Calculated properties

Task: estimate the r²SCAN result for tetragonal AgZn2GaSe4 in I-42m, No. 121.
Answer: Froehlich coupling parameter of the electron polaron 0.307, electron polaron binding energy 8.9 meV, conduction-band polaron mass 0.12 m_e, hole Fröhlich parameter α_h 0.731, polaron binding energy E_p (holes) 21 meV and ⟨ħω_LO⟩ 29 meV